Computed values

r2SCAN run on CuBe [Pm-3m], (110) surface, 17.0 Å slab, relaxed in the 1×1 cell, cut between atomic planes 1.89 Å apart, with Cu and Be outermost on both sides finished: electron work function = 5.12 eV
HSE06-D3(BJ)//r2SCAN+rVV10 with a ωB97M-V cluster correction run on otherwise H-passivated Si(001)-(2 × 1) surface, reaction Ga(CH3)2* + H* → GaCH3* + CH4(g) (elimination from an adsorbed fragment; the group's CH3 leaves with the other site's H, and its Ga atom bonds to that site) at neighbouring atoms of two dimers in one row (Si-Ga(CH3)2 and Si-H), simulation cell of area 2.36 nm² (remark: not checked against measurements) finished: ΔE_rxn (to separated products) = 0.59 eV, reaction energy to the adsorbed products, before desorption = 0.43 eV, gaseous product desorption energy = 0.15 eV
DD-PBE0 on HSE06 geometries run on 4H-SiC, vanadium dopant on a Si site, 4H polytype, charge 0, spin 1/2, on the quasi-cubic site of Si, about Cs symmetry, nucleus: V with 4 C at 1.95 to 1.99 Å, part of the defect and with the most spin finished: site spin magnetisation (Voronoi-cell integration) = 0.981 electrons
harmonic transition-state theory on r2SCAN+rVV10//rev-vdW-DF2 run on SiCl₃CH₂CHCH₂* → SiCl₂CH₂CHCH₂* + Cl* on the Ni/Si-terminated NiSi(010) surface (lattice parameters b < a < c) (remark: the same calculation in rev-vdW-DF2 missed its lab check on barriers; the saddle is mainly another motion than the bond's breaking) finished: log10 of the forward rate constant in s⁻¹ at 200 °C = 6.9, log10 of the forward rate constant in s⁻¹ at 300 °C = 7.9, log10 of the forward rate constant in s⁻¹ at 400 °C = 8.5, log₁₀(k_−1/s⁻¹), reverse step, per site with θ = 1 for each reacting adsorbate, T = 300 °C = -3.2, log10 of the probability of reaction per surface impingement from the gas at 300 °C = 0.0
PBE0-D3(BJ)//ωB97X-D3(BJ) run on the gas-phase dissociative ionization e⁻ + SnF(hmds) → SnF + hmds⁺ (rearranged) + 2 e⁻, hmds: bis(trimethylsilyl)amido (remark: not checked against measurements) finished: 0 K thermochemical threshold energy = 9.09 eV
PBEsol on r2SCAN+rVV10 geometries run on unsupported (001) nanosheet comprising 6 cationic layers of antipolar Pbca-Hf₀.₅Zr₀.₅O₂, indexed on a 10.0 × 5.2 × 5.1 Å cell, Hf and Zr in alternate planes, bare, 1 Sr for Hf and 1 O vacancy per 53 Å² cell, dopants in the second cation layer (remark: the same calculation in r2SCAN+rVV10 missed its lab check; includes a lasting rearrangement of the host; the doped film is only metastable with the dopants in the middle; includes a rearrangement of a face with the dopants in the middle) finished: strontium segregation energy relative to the mid-slab position, negative values favorable = -1.180 eV per Sr
PBEsol on r2SCAN geometries run on additional magnesium atom in the amorphous Si₄O₅N₂ matrix, EF − E_VBM = Eg/2 (remark: not checked against measurements; a learned potential made the glass; no lower charge was tried) finished: energetically favored charge state = 0.00 e
HISS + one-dimensional multiphonon theory with HSE06 coupling run on β-Ga₂O₃ [C2/m], Al dopant on a Ga site paired with the O vacancy, mean bond lengths 2.00 Å to the 6 O neighbours of the Ga site and 1.87 Å to the 3 Ga neighbours of the O site, net magnetization 1 μB at charge +1 and 0 μB at charge 0, metastable configuration of charge +1 (remark: one charge is never the lowest (negative U); the pair isn't bound at some charges; the host also self-traps holes; such values missed their lab check badly, and real capture can be far faster) finished: direct nonradiative multiphonon hole capture cross section at T = 300 K, initial charge state 0 = 6.9e-19 cm²
harmonic transition-state theory on optB88-vdW//rev-vdW-DF2 run on reaction Cu(hfac)(cod)* → Cu(cyclo[CCH2CH2CHCHCH2CH2CH])(hfac)* + H* on Al-terminated θ-CuAl2(001), cod: 1,5-cyclooctadiene, hfac: hexafluoroacetylacetonate (remark: the same calculation in rev-vdW-DF2 missed its lab check on barriers; a bond is so stretched that an adsorbate may be little more than its pieces; a lower path, on which other bonds change too, may exist; it probably has a faster way to split) finished: log10 of the forward rate constant in s⁻¹ at 200 °C = -1.5, log10 of the forward rate constant in s⁻¹ at 300 °C = 1.0, log10 of the forward rate constant in s⁻¹ at 400 °C = 2.7
r2SCAN+rVV10 run on hydroxylated α-cristobalite SiO₂(101) (single silanols, 4.9 OH/nm²), band of the O-H stretch of hydrogen-bonded OH bonded to Si (the higher in wavenumber of 2 such; one mode per cell) at the reacting site after the step Ru(chd)(CO)3 → Ru(chd)(CO)2* + CO (chd = 1,3-cyclohexadiene), simulation cell of 1.6 nm² (remark: such values missed their lab check in r2SCAN+rVV10; the product may have lower forms; rough for a hydrogen-bonded group) finished: anharmonic vibrational frequency in the Morse approximation = 3566 cm-1
PBE0-D3(BJ) on r2SCAN+rVV10 geometries run on vitreous Si₄O₅N₂, reaction Si-O + HCl → Si-Cl + H-O of one molecule with one Si-O bond, single site chosen for a low-energy TS and product: bond length 1.64 Å, Si under attack bound to 3 O and 1 N, departing O bound to 2 Si with a bond angle of 94° (remark: the same calculation in r2SCAN+rVV10 missed its lab check on reaction energies; a learned potential made the glass) finished: energy of reaction from the separated gas molecule and glass, negative when energetically favored = -0.51 eV
r2SCAN run on amorphous GaZnO_x (Ga/Zn = 2/1), Ga atom (bonded to 4 O; 3.57 Å from the defect) at interstitial H (charge -1; as H on metal; nearest metals Ga at 1.6 Å, Ga at 2.0 Å, Ga at 2.5 Å, Ga at 3.1 Å and Zn at 3.4 Å) (remark: such values missed their lab check; a learned potential made the glass; usually not the lowest form at this charge) finished: gallium-71 quadrupolar coupling C_Q = 22.8 MHz, EFG asymmetry parameter η = 0.71
r2SCAN run on fluorine substituting for oxygen in amorphous indium gallium oxide with In:Ga = 1:2, O site, d(Ga–O) = 1.87, 1.88, 2.04 Å in the defect-free cell (remark: a learned potential made the glass; not checked against measurements; one site in one model; includes a lasting rearrangement of the glass) finished: Fermi level, counted upwards from the conduction band minimum, at which the ion takes two electrons and parts into a neutral O vacancy and a distant ion (charge +1) = 0.85 eV
r2SCAN+rVV10 run on an O dangling bond (backed by two Hf) near the interface of amorphous HfO2 on monolayer WS2, 1.2 Å into the amorphous HfO2 from interface 1, total charge 0, reaction: O-H + H′2 → O-H′ + HH′ (remark: one path at one site in one model; not checked against measurements) finished: ΔE‡ (forward) = 1.30 eV, barrier height for the reverse reaction = 1.30 eV, total-energy change from initial to final state = 0.00 eV
HSE06 run on O vacancy in the interfacial region of orthorhombic HfO₂(100) on amorphous Al₂O₃, site 2.1 Å deep in the orthorhombic HfO₂ layer from interface 2, bound to 3 Hf atoms (remark: one site in one model; this method missed its lab check) finished: thermodynamic charge-state transition energy (+1/0) measured from the valence band top of amorphous Al₂O₃ = 3.43 eV, (+1/0) charge transition level below the CBM of amorphous Al₂O₃ = 2.01 eV, position of the 0/-2 level above the valence-band top of orthorhombic HfO₂ = 5.26 eV, (0/-2) charge transition level relative to the o-HfO₂ CBM, measured downward = 0.78 eV, thermodynamic charge-state transition energy (0/-2) measured from the valence band top of amorphous Al₂O₃ = 4.74 eV, (0/-2) charge transition level below the CBM of amorphous Al₂O₃ = 0.70 eV
a mean-field microkinetic model on r2SCAN+rVV10//rev-vdW-DF2 (worse than guessing on published processes) run on ABC-type thermal Ir ALD on Ir(111) (A = Ir(cod)Cp, B = O₃, C = H₂), doses: 10 Pa for 2 s then 100 Pa for 10 s then 100 Pa for 10 s, with 5 s purges, cod: 1,5-cyclooctadiene (remark: this model missed its lab check; the model has no sink for the precursor's carbon, so any that stays limits growth; no sign that the precursor is stable) finished: upper temperature limit of the ALD window (scanned from 50 to 400 °C) = 400 °C
r2SCAN run on TaSi₂ [P6₂22], Rh diffusing by the vacancy mechanism, substituting for Ta, as a complex with a vacant Ta site (remark: not checked against measurements; an upper bound; a lower path may be missing; activation energies built on it missed their lab check) finished: barrier to long-range 3D migration = 5.60 eV, highest saddle-point energy for solute jumps, relative to the most stable solute–vacancy pair = 3.77 eV
r2SCAN with semicore states run on amorphous In-Ga-Zn-O (In:Ga:Zn = 1:2:1), In atom (bonded to 5 O at 2.04 to 2.19 Å), sample 8, generated by quenching, no defect introduced (remark: such values missed their lab check, which had only other elements; a learned potential made the glass) finished: C_Q (e²qQ/h) of ¹¹⁵In = 326 MHz
LDA on r2SCAN+rVV10 geometries run on freestanding Hf₀.₅Zr₀.₅O₂ membrane with (010) faces and 6 cation layers, derived from the polar oIII polymorph (Pca2_1), 2 H₂O adsorbed for every 27 Å² of each face, alternately stacked Hf and Zr planes, polar direction parallel to c (remark: not checked against measurements) finished: relative energy ΔE taking the bulk m-phase (P21/c) and isolated H₂O at 0 K as zero = -88.3 meV per cation
HSE06 on r2SCAN geometries run on amorphous GaZnO_x (Ga/Zn = 1/2), Zn atom (bonded to 4 O; 3.30 Å from the defect) at an O vacancy holding one H (charge +1; as H on metal; the missing O was bonded to 2 Ga and 1 Zn; nearest metals Ga at 2.1 Å, Zn at 2.3 Å, Ga at 2.4 Å, Ga at 3.0 Å and Zn at 3.2 Å) (remark: such values missed their lab check; a learned potential made the glass; includes a lasting rearrangement of the glass; the sign means little, as η is near 1) finished: C_Q(⁶⁷Zn) = 18.3 MHz
RPBE on rescaled r2SCAN geometries run on W2N [I41/amd], free-standing 0.59 nm diameter [001] nanowire, 18 atoms per repeat, as W12N6 (remark: functionals differ widely on its moments) finished: N(EF) (with broadening, EF within the gap) = 0.276 states/(eV atom)
rev-vdW-DF2 run on ZrO₂(-111) (monoclinic, hydroxylated, 4.5 bridging OH/nm²), band of the Hf-Cl stretch of Cl bonded to Hf (one mode per cell) at the reacting site before the step O-HfCl3* + H2O → O-HfCl2(OH)* + HCl (earlier: HfCl4 binds at O-H and loses Cl as HCl), simulation cell of 1.3 nm² (remark: not checked against measurements; less sure, as it couples to atoms that were held) finished: IR band intensity per simulation cell (electric field along the surface normal) = 11 km/mol
PBEsol ΔSCF on r2SCAN+rVV10 geometries run on amorphous Al₂O₃ bearing 7.2 OH groups per square nanometer, O atom (bonded to C and Hf, and to Al of the surface) of intact adsorbed Hf(OiPr)4, surface coverage 0.45 nm⁻² (remark: its lab check passed, but had no case like this; one small patch, and a learned potential made the glass; the surface is metastable, as it has a lower form) finished: O 1s binding energy (referenced to the vacuum level of the adsorbate-free surface, calibrated to one measured line) = 536.35 eV, ΔBE(O 1s) vs. the substrate peak = 0.31 eV
RPBE//r2SCAN+rVV10 run on otherwise clean Si₀.₅Ge₀.₅(001)-(2×1) coherently strained to Si (−2.0% strain), reaction Al(CH3)2* → AlCH3* + CH3* (decomposition of an adsorbed fragment; the group's CH3 moves to a surface Si atom that is three or more bonds from its site, and its Al atom bonds to a surface Si atom that is two bonds from its site) at the two atoms of one dimer (Si-Al(CH3)2 and Si-CH3), surface supercell of 2.36 nm² (remark: r2SCAN+rVV10 missed its lab check on barriers; a state with two lone dangling bonds may have a lower, spin-polarized form; one random arrangement of the alloy; the surface rearranged as it relaxed) finished: activation energy relative to the initial point of the path = 0.61 eV, activation energy for the back reaction = 1.05 eV
binary-encounter-Bethe (BEB) theory on G0W0 levels//ωB97X-D3(BJ) run on gaseous Ru(allyl)Br, name: (allyl)bromoruthenium (remark: not checked against measurements) finished: total cross section for ionization by electron impact at 10 eV = 0.518 Å², total cross section for ionization by electron impact at 12 eV = 2.04 Å², total cross section for ionization by electron impact at 15 eV = 4.73 Å², total cross section for ionization by electron impact at 20 eV = 8.88 Å², total cross section for ionization by electron impact at 30 eV = 14.4 Å², total cross section for ionization by electron impact at 50 eV = 18.3 Å²
HISS run on an O vacancy near the interface of HfO2 on Ge(001), 0.2 Å into the amorphous HfO2 from interface 2, the lower (001) face of Ge against HfO2, at a site bonded to 2 Ge + 1 Hf, Fermi level at the VBM of Ge, against O2 molecules (remark: one site in one model; not checked against measurements) finished: E^f (q = -1) = 4.71 eV, E^f (q = -2) = 5.78 eV
PBEsol on HSE06 geometries run on zincblende GaAs [F-43m], Si dopant on an As site paired with a Zn dopant on a Ga site, charge -1, spin 1/2, about C3v symmetry, nucleus: As with 4 Ga at 2.45 to 2.48 Å, 3.95 Å from the atom with the most spin, mean of 3 alike (remark: the isotropic part lacks core polarization; in a test radical the isotropic part was over 25% off the all-electron value) finished: ⁷⁵As isotropic hfcc = 28.4 MHz, axial hyperfine interaction parameter b for ⁷⁵As (where A∥ = a + 2b) = 15.1 MHz
PBEsol ΔSCF on r2SCAN+rVV10 geometries run on β-Si₃N₄(0001) with 6.0 F and 6.0 NH per nm², Cl atom (bonded to Al; accepting an H bond from N) of intact adsorbed AlMe2Cl, surface coverage 0.67 nm⁻² (remark: not checked against measurements) finished: Cl 2p3/2 core-electron binding-energy shift relative to molecular dimethylaluminium chloride in the gas phase, Cl bound to Al = -1.32 eV
RPBE ΔSCF on r2SCAN+rVV10 geometries run on clean Pt(111) surface, Ti atom (in C6H18N3Ti; bonded to 3 N, and to 3 Pt of the surface) of the adsorbed product of the step Ti(NMe2)4 → Ti(NMe2)3* + NMe2*, surface coverage 0.94 nm⁻² (remark: its lab check passed, but had no case like this; the program warned about the relaxation's electronic state; its calibration, in a metal, may not carry over; the product may have lower forms; less sure for a transition metal in a compound) finished: BE(Ti 2p3/2) relative to the Fermi edge with single-line experimental calibration = 454.92 eV
binary-encounter-Bethe (BEB) theory on G0W0 levels//ωB97X-D3(BJ) run on gaseous MnI3, name: manganese triiodide (remark: not checked against measurements; spin-contaminated) finished: total electron ionization (EI) cross-section maximum = 19.6 Å², energy of the electron-impact ionisation cross-section maximum = 56 eV
r2SCAN ΔSCF on r2SCAN+rVV10 geometries run on amorphous HfO2 with 6.7 F per nm², Cl atom (bonded to B, and to Hf of the surface; Cl-B 1.97 Å, Cl-surface Hf 2.62 Å) of intact adsorbed BCl3, coverage 0.84 per nm² (remark: its lab check passed, but had no case like this; one small patch, and a learned potential made the glass; the surface is metastable, as it has a lower form) finished: Cl 2p3/2 binding energy (referenced to the vacuum level of the adsorbate-free surface, calibrated to one measured line) = 205.10 eV
rev-vdW-DF2 run on reaction Hf(CH3)2Cp2(g) + 2 SiH2I2(g) → HfSi(s) + 2 CpH(g) + SiI4(g) + 1/2 C2H4(g) + H2(g) + CH4(g) (remark: this method missed its lab check, putting depositions too far uphill) finished: ΔE_rxn (electronic) = 0.41 eV, ΔrG at 200 °C, pi = 1 bar for every gas = -0.98 eV, ΔrG at 300 °C, pi = 1 bar for every gas = -1.27 eV, ΔrG at 400 °C, pi = 1 bar for every gas = -1.56 eV